DFT results

formula & symmetry & case & functional & remark & result \\
\hline
LaCo5P3 & Cmcm & - & r2SCAN meta-GGA & - & mean density of states in a window of roughly ±0.4 eV centred on EF 0.660 states/eV per atom \\
FeAlSi & I4mm & Fe_Al (q = 0) defect, periodic cell with 27 atoms & DFT (PBEsol) & - & mean density of states in a window of roughly ±0.4 eV centred on EF 0.358 states/eV per atom; electron spin polarization in an energy window around EF -9.54 %; net spin magnetization integrated over the cell 8.868 Bohr magnetons; maximum local spin moment 1.755 Bohr magnetons \\
Ni2AuSn4 & R-3m & As_Au defect, 1 out of 4 & DFT (PBEsol) & - & mean density of states in a window of roughly ±0.4 eV centred on EF 0.389 states/eV per atom \\
HfPd8Al2 & Immm & - & vdW-DF-cx & - & mean density of states in a window of roughly ±0.4 eV centred on EF 0.348 states/eV per atom \\
SrAg3Ga2 & P6/mmm & V_Sr (q = 0) defect, periodic cell with 36 atoms & r2SCAN meta-GGA & - & mean density of states in a window of roughly ±0.4 eV centred on EF 0.402 states/eV per atom \\
ScTiPd2 & P4/mmm & neutral Pd vacancy, 32-atom cell & DFT-LDA & - & mean density of states in a window of roughly ±0.4 eV centred on EF 1.196 states/eV per atom \\
Y8SbTe4Se3 & R-3m & P substituting for Te (site 1 of 2), 1 in 8 & mBEEF & - & mean density of states in a window of roughly ±0.4 eV centred on EF 0.425 states/eV per atom \\
nickel aluminum oxide & I4_1/amd & - & TM & - & mean density of states in a window of roughly ±0.4 eV centred on EF 0.385 states/eV per atom; electron spin polarization in an energy window around EF -100 %; maximum local spin moment 1.632 Bohr magnetons \\
MnHgSe2 & P63/mmc & - & r²SCAN+rVV10 & - & mean density of states in a window of roughly ±0.4 eV centred on EF 0.239 states/eV per atom; electron spin polarization in an energy window around EF 57.00 %; maximum local spin moment 3.366 Bohr magnetons \\
Ta2Sn3Se10 & P-3m1 & neutral Ta-on-Sn antisite (site 2 of 2), 45-atom cell & HSE06+D3(BJ) & - & mean density of states in a window of roughly ±0.4 eV centred on EF 0.262 states/eV per atom \\
HfRu2In & P4/mmm & V_Hf (q = 0) defect, periodic cell with 32 atoms & AM05 & - & mean density of states in a window of roughly ±0.4 eV centred on EF 0.896 states/eV per atom \\
TaNb3V2C3 & P3m1 & - & r²SCAN+SOC & - & mean density of states in a window of roughly ±0.4 eV centred on EF 0.451 states/eV per atom \\
NbSnPt2S8 & C2/m & neutral S vacancy (site 3 of 4), 24-atom cell & r²SCAN+rVV10 & - & mean density of states in a window of roughly ±0.4 eV centred on EF 0.307 states/eV per atom \\
niobium gallium carbide MAX phase & - & Al_Ga defect, 1 out of 8 & DFT (PBEsol) & - & mean density of states in a window of roughly ±0.4 eV centred on EF 0.391 states/eV per atom \\
Ca3MgN & Pm-3m & - & r²SCAN+D4 & - & mean density of states in a window of roughly ±0.4 eV centred on EF 0.624 states/eV per atom \\
Sc5Ga2Te & Fmmm & neutral Te vacancy, 32-atom cell & r²SCAN+SOC & - & mean density of states in a window of roughly ±0.4 eV centred on EF 1.033 states/eV per atom \\
Ta2Nb4C3 & Cm & V_Nb (q = 0) defect (site 3 of 4), periodic cell with 27 atoms & rev-vdW-DF2 & - & mean density of states in a window of roughly ±0.4 eV centred on EF 0.501 states/eV per atom \\
La6AuGa & C2/m & - & MS1 & - & mean density of states in a window of roughly ±0.4 eV centred on EF 0.974 states/eV per atom \\
SrMg4La5 & P4/mmm & V_Mg (q = 0) defect (site 1 of 2), periodic cell with 40 atoms & HSE06 hybrid DFT & - & mean density of states in a window of roughly ±0.4 eV centred on EF 0.982 states/eV per atom \\
Lu5Ga3O & Fmmm & V_Ga (q = 0) defect (9-fold site), periodic cell with 36 atoms & HSE06 hybrid DFT & - & mean density of states in a window of roughly ±0.4 eV centred on EF 0.382 states/eV per atom \\
La3Pt2 & R-3 & - & MS0 & - & mean density of states in a window of roughly ±0.4 eV centred on EF 0.908 states/eV per atom \\
MgSc2InN & P4/mmm & O_N defect, 1 out of 8 & DFT-LDA & - & mean density of states in a window of roughly ±0.4 eV centred on EF 0.272 states/eV per atom \\
Ru3PtAl4 & Pmmm & Si_Al defect (next to 6 Al and 8 Ru), 1 out of 16 & HSE06 hybrid DFT & - & mean density of states in a window of roughly ±0.4 eV centred on EF 0.242 states/eV per atom \\
Sr2MnPt3Si4 & C222 & Pd_Pt defect (4-fold site), 1 out of 9 & DFT (PBEsol) & - & mean density of states in a window of roughly ±0.4 eV centred on EF 0.545 states/eV per atom; electron spin polarization in an energy window around EF -5.84 %; net spin magnetization integrated over the cell 8.114 Bohr magnetons; maximum local spin moment 2.786 Bohr magnetons \\
La2Pd4Zn3Hg & C222 & - & r²SCAN+SOC & - & mean density of states in a window of roughly ±0.4 eV centred on EF 0.471 states/eV per atom \\
Ti8InPbSn2 & Imm2 & - & DFT-LDA & - & mean density of states in a window of roughly ±0.4 eV centred on EF 1.077 states/eV per atom \\
MnFe5Ni & R3m & Co_Fe defect (site 4 of 5), 5% Co doping & DFT (PBEsol) & doubtful & mean density of states in a window of roughly ±0.4 eV centred on EF 1.424 states/eV per atom; electron spin polarization in an energy window around EF 1.99 %; net spin magnetization integrated over the cell 22.67 Bohr magnetons; maximum local spin moment 1.873 Bohr magnetons \\
FeCo2Pt3Ni2 & P4mm & Au_Co defect (next to 4 Co and 8 Pt), 12.5% Au doping & optPBE-vdW & - & mean density of states in a window of roughly ±0.4 eV centred on EF 1.269 states/eV per atom; electron spin polarization in an energy window around EF -47.98 %; net spin magnetization integrated over the cell 33.58 Bohr magnetons; maximum local spin moment 2.760 Bohr magnetons \\
Y3GeTe2 & Immm & V_Y (q = 0) defect (site 1 of 2), periodic cell with 30 atoms & SOGGA & - & mean density of states in a window of roughly ±0.4 eV centred on EF 0.244 states/eV per atom \\
Fe4MnSi7 & C2/m & far configuration & PBEsol+SOC & - & mean density of states in a window of roughly ±0.4 eV centred on EF 0.460 states/eV per atom; net spin magnetization integrated over the cell 7.35 Bohr magnetons; maximum local spin moment 3.045 Bohr magnetons; maximum absolute local orbital moment 0.017 Bohr magnetons \\
FeCu3Sb4Te4 & Pm & - & SOGGA & not the ground state & mean density of states in a window of roughly ±0.4 eV centred on EF 0.392 states/eV per atom; electron spin polarization in an energy window around EF -45.26 %; maximum local spin moment 2.256 Bohr magnetons \\
BaZnAlSi2 & I-4m2 & V_Ba (q = 0) defect, periodic cell with 25 atoms & AM05 & - & mean density of states in a window of roughly ±0.4 eV centred on EF 0.319 states/eV per atom \\